HSE06 ΔSCF on r2SCAN+rVV10 geometries predicts that a surface N atom (bonded to 2 Si, and to Si of the adsorbate; 0.3 Å below the adsorbate-free surface's top heavy atom) beside the adsorbed product of the step SiCl3* → SiCl2* + Cl* (earlier: Si2Cl6 dissociates at its bond to SiCl3; SiCl3 = trichlorosilyl) on bare β-Si3N4(0001) (coverage 0.67 per nm²) (remark: its lab check passed, but had no case like this; the surface is metastable, as it has a lower form; the product may have lower forms) has a core-level N 1s binding energy (from the vacuum level of the adsorbate-free surface, calibrated to one measured line) of 402.96 eV and a core-level N 1s binding-energy shift (relative to the substrate's own line) of 0.30 eV.
PBEsol ΔSCF on r2SCAN+rVV10 geometries predicts that an N atom (bonded to 2 C and Si) of intact adsorbed SiH(NMe2)3 on fluorinated (-111) face of monoclinic-phase HfO2 carrying 18.3 fluorine atoms per square nanometer (at a coverage of 0.76/nm²) (remark: its lab check passed, but had no case like this; the surface is metastable, as it has a lower form; a bond of the surface opens) has a core-level N 1s binding energy (from the vacuum level of the adsorbate-free surface, calibrated to one measured line) of 406.73 eV.